Na<sub>2</sub>NpTe<sub>3</sub> (C2/m) by r2SCAN+rVV10 => energy above the hull (EAH) 10 meV atom⁻¹, E<sub>coh</sub> per atom 3.61 eV/atom, theoretical density 5.80 g/cm3, formation energy with SOC -1.158 eV/atom
Cs<sub>3</sub>RbV<sub>2</sub>O<sub>7</sub> (C2/m) by r2SCAN => energy above the hull (EAH) 7 meV atom⁻¹, E<sub>coh</sub> per atom 4.93 eV/atom, theoretical density 4.21 g/cm3